dissociation of adsorbed Al(CH3)Cl into adsorbed AlCl and CH3 on the Al-terminated NiAl(100) surface by r2SCAN+rVV10//rev-vdW-DF2 (remark: this method puts whole depositions too far uphill) → energy change of the surface reaction, each species adsorbed on its own -0.50 eV
monoclinic zirconium oxide [No. 14], Sn(Zr) defect, spin magnetic moments of 0 and 1 μB in charge states 0 and -1, respectively by r²SCAN (remark: one charge is never the lowest (negative U); from an extrapolated curve; such values missed their lab check) → Franck–Condon energy E_FC in final charge state -1, from the ground-state geometry of initial charge state 0 0.75 eV, Huang–Rhys factor S for relaxation in charge state -1 from the geometry of charge state 0 16
reaction AlH2(hfac)* → AlH(hfac)* + H* on Cu(111), hfac: hexafluoroacetylacetonate by r2SCAN+rVV10//rev-vdW-DF2 (remark: the same calculation in rev-vdW-DF2 missed its lab check; the saddle is mainly another motion than the bond's breaking) → E_TS − E(gas-phase reactant) -1.88 eV
wurtzite GaN [P63mc], Al on Ga's site next to Zn on Ga's site, net spin 1 μB at charge 0 and 0 μB at charge -1 by DD-r2SCAN (remark: such values missed their lab check) → ħΩ (charge 0, 0/-1 configuration coordinate) 25 meV, Franck–Condon energy E_FC in final charge state -1, from the ground-state geometry of initial charge state 0 0.73 eV, Huang–Rhys factor S for relaxation in charge state -1 from the geometry of charge state 0 17, ħΩ (charge -1, 0/-1 configuration coordinate) 38 meV, emission linewidth at 0 K for electron capture by the 0 charge state 0.45 eV
oxygen vacancy in amorphous In–Ga–Sn–O (In:Ga:Sn = 4:1:1), average of 5 O sites with 3 nearest-neighbor In by HSE06 (remark: a learned potential made the glass; not checked against measurements) → lowest vacancy hopping barrier for a single hop in the +2 charge state 0.96 eV
monoclinic indium gallium zinc oxide [No. 10], nearest-neighbor Zn(Ga)–Li(Zn) pair, Ga and Zn ordered in rows, charge +1, spin 3/2, about C1 symmetry, nucleus: Zn with 5 O at 1.94 to 2.20 Å, part of the defect, 5.18 Å from the atom with the most spin by HSE06 (remark: the sign means little, as η is near 1) → ⁶⁷Zn quadrupolar coupling constant C_Q -16.8 MHz, η 0.95
aqueous Si–Si hydrolysis of the silicon model cluster SiH(SiH3)2–SiH3, +6 explicit H2O, pure H2O, associative by ωB97M-V/C-PCM//B3LYP-D4 (remark: this method missed its lab check; the change with temperature is unreliable) → base-10 logarithm of the per-bond Eyring rate (s⁻¹) in neat water at 80 °C -10.8, base-10 logarithm of the per-bond Eyring rate (s⁻¹) in neat water at 160 °C -8.2
O vacancy with added 2 H near the interface of SiO2 on Si0.75Ge0.25(110) strained to Si, 0.3 Å from interface 1 on the amorphous SiO2 side by r²SCAN (remark: one site in one model; one charge is only metastable; the same calculation in HSE06 missed its lab check) → E_t − E_v (0/-1), Si0.75Ge0.25 3.31 eV, E_t − E_v (0/-2), Si0.75Ge0.25 2.23 eV, E_t − E_v (-1/-2), Si0.75Ge0.25 1.16 eV
substitutional Ge on the Ga site at the 180° domain wall lying in the (21-30) plane of wurtzite GaN, IDB* structure, kink-kink separation 2.5 cells, kink-mediated wall motion using the existing kinks, defect charge state q = +1, areal density 1/(87 Å²) on the wall by PBEsol on r2SCAN+rVV10 geometries (remark: not checked against measurements; uncorrected for its images' field, which can attract the wall) → E_a for the wall step through the defect, easier direction 1.242 eV, domain-wall step barrier through the defect, harder direction 1.243 eV, overall energy barrier for the domain wall to pass the defect, easier direction 1.243 eV, overall migration barrier of the domain wall past the defect in the harder direction 1.302 eV
(2×1) Si(100) with one hydrogen atom chemisorbed on each atom of the surface dimers, etch step (*Si)2(*SiH)Si• + SF4(g) → (*Si)2(*SiH)SiF + SF3(g) (the dangling bond taking F from SF4), in-plane cell area of 1.18 nm² by HSE06-D3(BJ)//r2SCAN+rVV10 with a ωB97M-V cluster correction (remark: not checked against measurements; its electronic state is in doubt) → energy change on forming the adsorbed products from the separated reactants -1.77 eV
gaseous MoMe, name: methylmolybdenum by G0W0@ωB97X-D3(BJ)//ωB97X-D3(BJ) (remark: not checked against measurements) → ionisation energy of occupied level 7, counted from the highest, degenerate levels grouped 21.0 eV
wurtzite-type AlN with boron substituted on 12.5% and lanthanum on 12.5% of the cation sites, cell relaxed to zero stress, single Al36B6La6N48 SQS, lowest-energy polarization inversion path found with no imposed uniformity, 48 f.u. by HSE06 on r2SCAN+rVV10 geometries → calculated bandgap energy (at the transition state) 3.44 eV
gas-phase Al(CH3)2Cl + Si2Cl6 silylation product complex before separation into Al(SiCl3)(CH3)Cl and SiCl3CH3, spin multiplicity 1 by PW6B95-D3(BJ)//ωB97X-D3(BJ) (remark: not checked against measurements) → enthalpy relative to the separated reactants at 298 K -72.4 kJ mol⁻¹
O vacancy near the interface of monoclinic-phase HfO2(001) on an amorphous SiO2 layer, m-HfO2 side of interface 1, defect-interface separation 5.9 Å by TASK (remark: one site in one model; shallow levels aren't counted) → preferred charge state with E_F at the top of the valence band of monoclinic HfO2 2 e, stable charge state at E_F = E_CBM of monoclinic HfO2 -2 e
non-crystalline In–Ga–Zn oxide with [In]:[Ga]:[Zn] = 1:1:2, O atom (bonded to 1 In, 1 Ga and 1 Zn at 1.80 to 2.10 Å) (the higher in coupling of 2 such), pristine structure from quench run 8 by LAK on r2SCAN geometries (remark: such values missed their lab check; a learned potential made the glass) → oxygen-17 quadrupolar coupling C_Q 4.22 MHz
Ta-O bond breaking by H2O, with assistance from NH3, in the water-solvated TaO(OH)2-OTaO(OH)2 cluster model of Ta2O5, 3 extra explicit H2O, [etchant] = 1 M, hydrolysis pathway by LC-ωPBE-D3(BJ)/SMD//B3LYP-D4 (remark: this method missed its lab check; includes the metal's uptake of water; the metal may hold too few waters; forms with a further bridge, which can be much lower, were left out) → ΔG of the reactant complex vs. separated reactants (25 °C) -124.9 kJ mol⁻¹, ΔG_PC relative to isolated reactants (T = 25 °C) -64.0 kJ mol⁻¹
silicon-rich hydrogenated amorphous silicon nitride (SiN:H) with 13% H (modelled as Si52N56H16), reaction Si-N + HCl → Si-Cl + H-N of one molecule with one Si-N bond, at one 1.75 Å bond picked as typical, with the attacked Si bonded to 1 H and 3 N, and the leaving N to 3 Si at angles of 108° and 133° to the bond by r2SCAN+rVV10 (remark: this method missed its lab check on reaction energies; the glass is a bond-switching model) → Gibbs energy of reaction Δ_rG (25 °C, all partial pressures 1 bar) 0.71 eV, Gibbs energy of reaction Δ_rG (400 °C, all partial pressures 1 bar) 1.29 eV, Gibbs energy of reaction Δ_rG (900 °C, all partial pressures 1 bar) 2.05 eV
Pca2₁ Hf0.5Zr0.5O2 with 6.25% Ca on cation sites, compensated by vacancies on 3.12% of O sites, (111) film, equibiaxial strain +2%, one SQS realization (Hf15Zr15Ca2O62), lowest unconstrained path found for polarization switching in 32 f.u. by LDA (remark: not checked against measurements) → transition-state energy for polarization switching, relative to the initial polar state 26.5 meV per formula unit
ordered Hf0.5Zr0.5O2 [No. 7], Cr(Hf) defect, spin-1/2 center of approximate C1 symmetry in the +1 charge state, polar o-phase, Hf and Zr ordered on alternate (001) planes by r2SCAN on HSE06 geometries (remark: may be spin-contaminated) → total chromium spin population 1.13 electrons, total hafnium spin population 0.01 electrons, total oxygen spin population -0.15 electrons, total zirconium spin population 0.01 electrons
zircon-type ZrSiO4, F(i) defect by DD-RSH-CAM (remark: the guest may have taken a host atom's site; this charge state isn't settled) → d_min(F–Si), q = +3 1.64 angstrom
SiH2CH3 adsorbate on the silicon-terminated (110) face of Mo3Si already covered by 8.9 additional silicon atoms per square nanometer, A = 1.35 nm² by rev-vdW-DF2 → adsorbate net charge from Bader charge analysis 0.25 e, adsorption-induced work function shift Δφ -0.35 eV, highest harmonic vibrational frequency of the adsorbate 3025 cm-1
amorphous In-Ga mixed oxide with a molar In-to-Ga ratio of 1:2, O atom (bonded to 2 In and 1 Ga; 2.74 Å from the defect) at interstitial H (charge -1; as a hydroxyl; nearest metals In at 2.5 Å, In at 2.5 Å, Ga at 2.5 Å, Ga at 2.6 Å and In at 2.6 Å) by r²SCAN (remark: not checked against measurements; a learned potential made the glass; metals trap two of the electrons, and in HSE06 such forms are almost never as stable as charge +1; without the cell's charged background, about 0.2 eV higher per unit of positive charge; with the core hole its sign may differ) → initial-state O 1s binding energy relative to the average for oxygen in the defect-free film -0.28 eV, initial-state chemical shift of the O 1s XPS binding energy from the same atom's defect-free value -0.30 eV
XeF2(ads) on freestanding ML-WS2, molecularly adsorbed at 0.72 per nm² by r2SCAN+rVV10 → substrate deformation energy E_def,sub 0.00 eV, adsorbate deformation energy 0.00 eV, adsorbate-surface interaction energy E_int at the adsorbed geometry -0.27 eV, nonlocal correlation contribution to the adsorption energy (dispersion) -0.19 eV, zero-point vibrational energy difference upon adsorption 0.01 eV, highest harmonic wavenumber of the adsorbate 537 cm-1
reaction Ru(cod)(CO)3* → Ru(cyclo[CCH2CH2CHCHCH2CH2CH])(CO)3* + H* on Ru(0001) precovered with 7.5 NH per nm², 1.59 nm² cell, cod: 1,5-cyclooctadiene by optB88-vdW//rev-vdW-DF2 (remark: the same calculation in rev-vdW-DF2 missed its lab check on clean surfaces' barriers; it may split as it lands; the layer has a lower arrangement that the search missed; the barrier may be too high, as the path starts above the reactants' lowest state; the saddle has no imaginary mode on a rigid slab) → intrinsic activation energy of the surface step, from the adsorbed reactant 1.14 eV
bare Co(0001) surface, surface Co atom (bonded to 9 Co, and to O of the adsorbate; 0.1 Å above the adsorbate-free surface's top heavy atom; one of 2 alike) beside the adsorbed product of the step H2O → OH* + H* (H2O dissociates at a bond to H), adsorption density 1.19 nm⁻² by r2SCAN ΔSCF on r2SCAN+rVV10 geometries (remark: its calibration, in a metal, may not carry over; the product may have lower forms; about the mean of a spin-split line) → Co 2p3/2 binding energy (referenced to the Fermi level, calibrated to one measured line) 778.34 eV
an extra Zn atom in amorphous Ga2O3, charge +2, mean over cells by r²SCAN (remark: a learned potential made the glass) → q_Bader(Zn) at the starting point of migration 1.33 e, total spin magnetic moment at the initial NEB endpoint 0.0 μB, nearest-neighbor distance of Zn in the initial state of migration 1.92 angstrom, network deformation energy of the glass in the initial configuration of the diffusion hop 2.25 eV
amorphous HfO2 with 6.7 OH per nm², band of the O-H stretch of hydrogen-bonded OH bonded to two Hf (the lower in wavenumber of 2 such; one mode per cell) at the reacting site after the step O-HfCl3* + H2O → O-HfCl2(OH)* + HCl (earlier: HfCl4 binds at O-H and loses Cl as HCl), 1.2 nm² cell by PBEsol (remark: not checked against measurements; one small patch, and a learned potential made the glass; the product may have lower forms; rough, from few k-points) → in-plane infrared intensity I_x + I_y per cell 1300 km/mol
Mo(PhEt)2 adsorbed on Mo(111), PhEt: ethylbenzene by detailed balance with unit sticking on optB88-vdW//rev-vdW-DF2 (remark: the same calculation in rev-vdW-DF2 missed its lab check on binding energies; an adsorbate's ring lies on the surface, and has nearly left its metal; some starts fell apart, so it may be short-lived) → log10 of the desorption rate constant in s⁻¹ at 200 °C -10.7, log10 of the desorption rate constant in s⁻¹ at 300 °C -5.7, log10 of the desorption rate constant in s⁻¹ at 400 °C -2.2
non-crystalline In–Ga–Zn oxide with [In]:[Ga]:[Zn] = 1:2:1, O atom (bonded to 2 Ga and 1 Zn at 1.84 to 2.03 Å), pristine structure from quench run 5 by LAK on r2SCAN geometries (remark: such values missed their lab check; a learned potential made the glass) → oxygen-17 quadrupolar coupling C_Q 4.76 MHz
zinc blende indium(III) phosphide, nearest-neighbor Se(P)–P(In) pair, charge +1, C3v symmetry, local vibrational mode: the 2nd highest of 5 by r²SCAN (remark: may lie within the host's longitudinal optical band) → harm. freq. 359 cm-1, ω_harm (64-site cell, 1 k-point) 362 cm-1
non-crystalline In–Ga–Zn oxide with [In]:[Ga]:[Zn] = 1:4:1, O atom (bonded to 3 Ga; 3.45 Å from the defect) at interstitial H (charge -1; as a hydroxyl; nearest metals Ga at 2.4 Å, Ga at 2.6 Å, Zn at 2.7 Å, Ga at 2.8 Å and In at 3.0 Å) by r²SCAN (remark: such values missed their lab check; a learned potential made the glass; it may ionize in a larger cell; metals trap two of the electrons, and in HSE06 such forms are almost never as stable as charge +1) → oxygen-17 quadrupolar coupling C_Q 5.20 MHz, quadrupole asymmetry parameter η 0.13
gaseous In(OAc)2, name: bis(acetato)indium by binary-encounter-Bethe (BEB) theory on Hartree-Fock orbitals with an ωB97M-V threshold (remark: this method missed its lab check) → maximum total electron-impact ionization cross section 16.9 Å²